otherwise Cl-covered Si(001)-2×1, reaction SiH2I2(g) → SiH2I* + I* (dissociative adsorption) at the two atoms of one dimer (bare Si and bare Si), 2.36 nm² cell by r2SCAN+rVV10 -> Si-Si distance at the transition state (a bond that the reaction forms) 2.98 Å, I-Si distance at the transition state (a bond that the reaction forms) 2.62 Å, Si-I distance at the transition state (a bond that the reaction breaks) 2.58 Å, lower bound on the transition state's imaginary frequency 50 cm-1